{"compound": "gas-phase reaction Si(NHMe)(OMe)3 → SiH(OMe)3 + HN=CH2", "method": "PBE0-D3(BJ)", "remark": "not checked against measurements", "enthalpy change of the reaction at 298 K [kJ mol⁻¹]": 191.6, "ΔrS(298 K, 1 bar) [J/(mol K)]": 164}